Crystal; Case; Theory; Remark; Lowest-energy charge state over the entire GaN bandgap [e]
Ge substituting for Ga near the interface of Al2O3 on GaN(0001); 3.5 Å inside GaN from interface 1, Al2O3/GaN on the (0001) Ga face; HSE06; "one site in one model; shallow levels aren't counted"; 1